1. an O vacancy near the interface of amorphous Al2O3 on SnO(001), 2.6 Å into the amorphous Al2O3 from interface 2, at a site bonded to 3 Al: HSE06+D3(BJ) (remark: one site in one model; a lower structure may be missing; this method missed its lab check) defect transition level (+2/0) above E$_{V}$ of SnO 0.12 eV, energy from the +2/0 defect transition level up to the SnO CBM 0.12 eV, thermodynamic transition level ε(+2/0) relative to the valence band maximum of amorphous Al$_{2}$O$_{3}$ 3.49 eV, CTL (+2/0) depth below the a-Al$_{2}$O$_{3}$ CBM 1.95 eV